Calculated properties

α-phase Al2O3(0001) surface after hydroxylation, with an areal density of bridging OH of 15.3 nm⁻², reaction O-AlMe(OiPr)* + OH → O-Al(OH)(OiPr)* + Me (ligand's substitution by a radical; following O-H* + AlMe2(OiPr) → O-AlMe(OiPr)* + CH4; the grafted Al is bonded to one O and one OH of the surface), 1.37 nm² cell by r²SCAN+rVV10 -> Al-O bond length of the newly formed bond in the product 1.74 Å